* hexagonal RhCo (P6̄m2, hexagonal): GGA-PBE magnetic moment 1.2 μB per atom
* Nb3MoCo8 (P-4m2): GGA-PBE magnetic moment 0.3 μB per atom
* Fe₃Sn, (0001)-oriented film, roughly 8 Å in thickness, outermost Sn sites occupied by Re: GGA-PBE (remark: doubtful) magnetic moment 1.3 μB per atom
* orthorhombic MnCoF₄ (Cmmm, orthorhombic), (100) slab, 6.7 Å slab: GGA-PBEsol (remark: not the ground state) magnetic moment 1.3 μB per atom
* NiSnBr6 (R3), sheet, 1 layer: GGA-PBEsol magnetic moment 0.2 μB per atom
* cubic CoPd (Fd3̄m, cubic): PW91 magnetic moment 1.1 μB per atom [measured: CoPd (phase not stated): saturation moment per atom 1.16 μB]
* monoclinic CdMnCl₄ (P2/m, monoclinic), 2D sheet, 1L: HSE magnetic moment 0.8 μB per atom
* Cu, (111)-oriented film, roughly 10 Å in thickness, outermost Cu sites occupied by Ni: GGA-PBE magnetic moment 0.2 μB per atom
* monoclinic RuCoGeSi (P2₁, monoclinic), (100) slab, 13.9 Å slab: r²SCAN magnetic moment 0.2 μB per atom
* orthorhombic MnFe₂Co₂ (Immm, orthorhombic), (001) slab, 12.3 Å slab: r2SCAN+rVV10 magnetic moment 2.4 μB per atom
* rhombohedral IrCo (R3̄m, rhombohedral), (112̄0) slab, 8.0 Å slab: WC (remark: not the ground state) magnetic moment 0.9 μB per atom
* R-MnO₂: PW91 (remark: not the ground state) magnetic moment 1.0 μB per atom
* Cr₂Cl₃Br₃, 2D sheet: RPBE+U magnetic moment 0.8 μB per atom
* Co (Fm-3m), (111) surface, 16.2 Å film: PW91 magnetic moment 1.7 μB per atom
* monoclinic Ba₂FeNiF₈ (Cm, monoclinic): GGA-PBEsol magnetic moment 0.5 μB per atom
* tetragonal BaMn₂Sb₂ (I4/mmm, tetragonal), (101) slab, 8.4 Å slab: GGA-PBE (remark: not the ground state) magnetic moment 0.8 μB per atom
* monoclinic BiVSe₄ (P2/m, monoclinic), 2D sheet, 1L: PBE+D3(BJ) (remark: doubtful: the cell's symmetry or starting geometry may have kept it from a lower structure) magnetic moment 0.1 μB per atom
* MnGa, (110)-oriented film, t_film ≈ 9 Å, surface ∥ parent {100}_cubic, outermost Ga → Sn: DFT-LDA magnetic moment 1.2 μB per atom
* NaMnP (P4/nmm), (100) surface, 11.1 Å film: r²SCAN magnetic moment 0.8 μB per atom
* NiAs-type MnSb (P63/mmc): GGA-PBEsol magnetic moment 1.6 μB per atom [measured: saturation moment per atom 1.75 μB (NiAs type, extrapolated to 0 K)]
* tetragonal Ba₂Mn₂OSe₂F₂ (I4/mmm, tetragonal): GGA-PBEsol magnetic moment 1.1 μB per atom
* rhombohedral Ni₂O₃ (R3̄c, rhombohedral): HSE magnetic moment 0.4 μB per atom
* FeCo₂, (0001)-oriented film, thickness ≈ 12 Å, indexed as {111} in the underlying cubic cell: DFT-LDA magnetic moment 1.9 μB per atom
* tetragonal MnFePdNi (P4mm, tetragonal), (110) slab, 3.8 Å slab: optB88-vdW magnetic moment 2.0 μB per atom